r²SCAN run on LiNbO3 [R3c], LiNbO3-type structure, in uniaxial strain normal to (0001), lateral lattice held finished: length of the most stretched Nb–O bond at 0% tensile strain = 2.135 Å, length of the most stretched Nb–O bond at 1.2% tensile strain = 2.150 Å, length of the most stretched Nb–O bond at 3% tensile strain = 2.172 Å, length of the most stretched Nb–O bond at 6% tensile strain = 2.214 Å, length of the most stretched Nb–O bond at 9% tensile strain = 2.261 Å